Simulation summary

## amorphous SrTiO3, reaction Ti-O + HF → Ti-F + H-O of one molecule with one Ti-O bond, at one 1.8 Å bond picked as typical, with the attacked Ti bonded to 4 O, and the leaving O to 1 Ti and 4 Sr at angles of 83°, 86°, 106° and 120° to the bond, in the product
r2SCAN+rVV10 results
remark: a learned potential made the glass; other bonds change too; the molecule falls apart with no barrier; the attacked bond doesn't fully break
Bader charge of the attacked Ti: 2.24 e
Bader charge of the leaving O: -1.35 e
Bader charge of the molecule's F: -0.81 e
Bader charge of the transferred H: 0.60 e